Calculated properties

At the r2SCAN+rVV10 level, AlSiSe (R-3m) shows a net magnetization of 0.00 Bohr magnetons per atom.
At the hybrid DFT (HSE06) level, LiTa(BO3)2 (R-3) shows a net magnetization of 0.00 Bohr magnetons per atom.